Simulation summary

At the r2SCAN level, a neutral rubidium self-interstitial in Rb2NiBr4Cl2 (I4/mmm) (36-atom cell) shows a largest shift of a host atom of 1.252 Å.
At the r2SCAN level, neutral carbon at an interstitial site in SrRu2BGe2 (P4/mmm) (24-atom cell) shows a largest shift of a host atom of 0.342 Å.
At the r2SCAN level, neutral carbon at an interstitial site in Fe3Pt4PdNi4 (Pm) (24-atom cell) shows a largest shift of a host atom of 0.144 Å.
According to r2SCAN, a neutral silicon-site vacancy in Ca5InSi2 (Fmmm) (32-atom cell) has a largest shift of a host atom of 0.348 Å.
At the r2SCAN level, neutral oxygen at an interstitial site in LiPdH (P4/mmm) (48-atom cell) shows a largest shift of a host atom of 0.293 Å.
According to r2SCAN, a neutral tin self-interstitial in Au2CuSn3 (P312) (36-atom cell) has a largest shift of a host atom of 2.752 Å.
At the r2SCAN level, neutral carbon at an interstitial site in La5Pb3Se (P63/mcm) (36-atom cell) shows a largest shift of a host atom of 0.764 Å.
At the r2SCAN level, neutral hydrogen at an interstitial site in ordered Cd2Sn0.5Ge0.5O4 (C2/m) (28-atom cell) shows a largest shift of a host atom of 0.357 Å.
At the r2SCAN level, a neutral carbon-site vacancy (site 2 of 4) in MoSi3C4 (P1) (32-atom cell) (remark: doubtful: the cells may differ in a second way, such as a distortion that only some of them made, so their differences needn't come from the stated change) shows a largest shift of a host atom of 0.400 Å.
At the r2SCAN level, a neutral B-on-Pt antisite (12-fold site) in CaPt3B (Pm) (30-atom cell) shows a largest shift of a host atom of 1.404 Å.
At the r2SCAN level, neutral oxygen at an interstitial site in TiRhCu (I4mm) (27-atom cell) shows a largest shift of a host atom of 0.322 Å.
At the r2SCAN level, a neutral N interstitial in SrLaAuGe (F-43m) (32-atom cell) shows a largest shift of a host atom of 0.443 Å.
According to HSE06, a neutral oxygen-site vacancy (5-fold site) in Sr4PbO5 (I4) (40-atom cell) has a largest shift of a host atom of 0.272 Å.
According to HSE06, a neutral oxygen self-interstitial in MgMoO4 (Cmcm) (36-atom cell) has a largest shift of a host atom of 0.772 Å.
According to r2SCAN, neutral oxygen at an interstitial site in Sr4Ga3Ge (Pmm2) (32-atom cell) has a largest shift of a host atom of 0.160 Å.
At the r2SCAN level, neutral hydrogen at an interstitial site in RuPt2 (I4/mmm) (27-atom cell) shows a largest shift of a host atom of 0.041 Å.
According to r2SCAN, neutral antisite germanium on the titanium sublattice (15-fold site) in Ti3GeN (Cmcm) (30-atom cell) has a largest shift of a host atom of 0.260 Å.
According to r2SCAN, a neutral Si vacancy (6-fold site) in Sc3Si5 (P31m) (24-atom cell) has a largest shift of a host atom of 0.228 Å.
At the r2SCAN level, a neutral gold self-interstitial in Sr2AuZn3 (Fmmm) (36-atom cell) shows a largest shift of a host atom of 1.141 Å.
At the PBEsol level, a neutral tin self-interstitial in AuSn2Sb (R3m) (28-atom cell) (remark: doubtful: the cell, or its vacuum, may be too small for this result) shows a largest shift of a host atom of 1.989 Å.
According to r2SCAN, a neutral Cd interstitial in Mg2CdZn4O7 (Cm) (28-atom cell) has a largest shift of a host atom of 1.406 Å.
At the HSE06 level, a neutral arsenic self-interstitial in HfAsO4F (C2/m) (28-atom cell) shows a largest shift of a host atom of 1.542 Å.
According to r2SCAN, a neutral H interstitial in WMo (P4/nmm) (32-atom cell) has a largest shift of a host atom of 0.067 Å.
At the HSE06 level, a neutral oxygen self-interstitial in La2YLuO6 (R3) (30-atom cell) shows a largest shift of a host atom of 0.959 Å.